DFT results

MnCo5Zn6 [Immm] by r²SCAN => net magnetic moment 0.00 μB/atom
TaPd₉Zn₂ [#123] by r²SCAN => quadrupole coupling size (Zn) 1.54 MHz, highest NQR line (Zn) 0.461 MHz
Au5Bi4 [I4/mmm] by r²SCAN => colour CIELAB (L*) 85, colour CIELAB (a*) 0.00, colour CIELAB (b*) 2, colour CIELAB (C*) 2
K2U3Te4O18 [P-1] by r²SCAN => elastic constant (C45) -1.2 GPa, elastic constant (C46) -4.2 GPa, elastic constant (C56) 4.5 GPa